Computed values

rev-vdW-DF2 predicts that the reaction Rh(MeCp)(chd)* → Rh(MeCp)* + chd* on Rh(211) precovered with 1.7 (MeCp) per nm² (1.78 nm² cell, chd: 1,3-cyclohexadiene) (remark: the layer has a lower arrangement that the search missed; DFT didn't follow the whole path) has a breaking Rh-C bond distance at the TS of 3.35 angstrom, a magnitude of the TS imaginary frequency with the slab atoms held fixed of 38 cm-1, a net Bader charge of the adsorbate at the transition state of -0.40 e and a zero-point vibrational energy correction to the forward reaction barrier of -0.09 eV.